DFT results

Crystal, Theory, Remark, n-type barrier height [eV], p-type barrier height [eV]
Tm on a CdZnTe2(110) substrate, r2SCAN with HSE06 band edges, this method failed a lab check: a barrier's change between two contacts on one III–V crystal; this method failed a lab check: a barrier's change between two nitrides or other such compounds on Si or Ge; 4f levels left out, -0.13, 1.60